compound, space group, method, remark, avg. 1NN shell distance (Co site) [Å]
TiIrCo2Si4, Pm, DFT (PBEsol), -, 2.515
Ni3Co3GeSi2, #6, DFT (PBEsol), -, 2.534
Co6Pd2GeSi7, #6, DFT (PBEsol), doubtful: the result may have an error that comes from the set-up or the analysis, 2.489
lithium cobalt oxide (LiCo2O3), #15, DFT (PBEsol), -, 1.991